Crystal & Symmetry & Method & Result \\
\hline
Cl6 Fr2 Lu1 Na1 & Fm3̄m, no. 225 & r²SCAN+rVV10 & volume 29.9 Å³ per atom \\
Mn2SnBr6 & C2/m & HSE06 hybrid DFT & calculated least direct gap 3.53 eV; calculated band gap with spin-orbit coupling 3.16 eV \\
Mg2MnAl3S8 & R-3m & HSE06 hybrid DFT & calculated gap of one spin 3.33 eV \\
Sr2RhAg3Sn4 & P-4m2 & r2SCAN meta-GGA & wavelength (dip in reflectance) 480 nm; reflectance (dip in reflectance) 40 % \\